First-principles data

Crystal & Space group & System & Method & Remark & Result \\
\hline
VMo$_2$TaS$_8$ & P3m1, trigonal & - & HSE06+D3(BJ) & doubtful & DOS near E$_F$ (about ±0.4 eV) 0.156 states/eV per atom; spin polarization around the Fermi energy 6.64 % \\
Ti10CuSb5 & C2 & - & HSEsol & - & DOS near E$_F$ (about ±0.4 eV) 0.525 states/eV per atom \\
Sr$_2$Pt$_4$Zn$_3$Ga & C222, orthorhombic & point defect Al$_{Zn}$ (4-fold site), on 1 of 9 sublattice sites & hybrid DFT (HSE06) & - & DOS near E$_F$ (about ±0.4 eV) 0.289 states/eV per atom \\
Ba$_3$Al$_2$SnO$_9$ & P$\bar{3}$m1, trigonal & - & DFT (r2SCAN) & - & DOS near E$_F$ (about ±0.4 eV) 0.735 states/eV per atom \\
Ta$_2$W$_2$Se$_7$Te & Pm, monoclinic & point defect Nb$_{Ta}$ (next to 6 Se), 25% Nb substitution & MS0 & - & DOS near E$_F$ (about ±0.4 eV) 0.460 states/eV per atom \\
PdTe4 & P-1 & neutral Pd vacancy, 30-atom cell & r²SCAN+D3(BJ) & - & DOS near E$_F$ (about ±0.4 eV) 0.492 states/eV per atom \\
Zr$_4$Nb$_4$BiSb$_3$ & Amm2, orthorhombic & - & DFT-PBEsol & - & DOS near E$_F$ (about ±0.4 eV) 0.556 states/eV per atom; maximum phonon frequency at Γ (simulation cell) 252.2 cm⁻¹; excess enthalpy over a mechanical mixture of I4/mmm ZrNbSb and I4/mmm ZrNbBi 4.338 meV/atom \\
Sc$_3$Cu$_7$Zn$_2$ & C2/m, monoclinic & neutral point defect V$_{Sc}$ (16-fold site), simulation box of 36 atoms & DFT (r2SCAN) & - & DOS near E$_F$ (about ±0.4 eV) 0.603 states/eV per atom \\